Calculated properties

r2SCAN, harmonic predicts that TiCo<sub>4</sub>Be<sub>3</sub> in #123 (element: Co) has a lowest zone-centre optical mode frequency calculated with r2SCAN (negative if imaginary) of 189 cm^-1, a r2SCAN frequency of the highest-lying Γ phonon before the LO-TO correction of 560 cm^-1, a minimum r2SCAN phonon frequency at cell-doubling zone-boundary points (negative if imaginary) of 127 cm^-1, a softest unstable phonon frequency calculated with the r2SCAN functional (negative, or 0 if there is none) of 0 cm^-1, a phonon cutoff frequency from r2SCAN of 560 cm^-1 and an average phonon frequency ⟨ω⟩ calculated with r2SCAN of 328 cm^-1. r2SCAN, harmonic predicts that α-aluminium trifluoride has a lowest zone-centre optical mode frequency calculated with r2SCAN (negative if imaginary) of 119 cm^-1, a r2SCAN frequency of the highest-lying Γ phonon before the LO-TO correction of 700 cm^-1, a minimum r2SCAN phonon frequency at cell-doubling zone-boundary points (negative if imaginary) of 129 cm^-1, a softest unstable phonon frequency calculated with the r2SCAN functional (negative, or 0 if there is none) of 0 cm^-1, a phonon cutoff frequency from r2SCAN of 805 cm^-1 and an average phonon frequency ⟨ω⟩ calculated with r2SCAN of 388 cm^-1.